Simulation summary

[r²SCAN+rVV10] LiIn2SnBr5 (Cmc21, No. 36): nearest neighbours (Li–Br) = 2.50 Å, nearest neighbours (Sn–Br) = 2.74 Å, nearest neighbours (In–Br) = 3.18 Å
[r2SCAN meta-GGA] Li2CrPoO6 (R3, No. 146): nearest neighbours (Cr–O) = 1.65 Å, nearest neighbours (Li–O) = 1.95 Å, nearest neighbours (Po–O) = 2.03 Å
[r2SCAN meta-GGA] Zr2AuP (R-3m, No. 166): nearest neighbours (Zr–P) = 2.58 Å, nearest neighbours (Zr–Au) = 2.90 Å
[r2SCAN meta-GGA] Y2Au3In (Fmmm, No. 69): nearest neighbours (Au–In) = 2.70 Å, nearest neighbours (Y–Au) = 3.21 Å